DFT results

Task: estimate the SCAN result for BeAg2GeS4 (#121).
Answer: calculated Eg 1.05 eV

Task: estimate the PBE0-1/3 result for KNa2CdH5 (#71).
Answer: calculated Eg 3.14 eV